Simulation summary

Within r2SCAN+U, SrTi3(BO3)4 [C2] is found to have a total magnetic moment per atom of 0.0 μB/atom.

Mg9V10O24 [P-1] was studied in r2SCAN+U, where its calculated energy band gap equals 0.7 eV.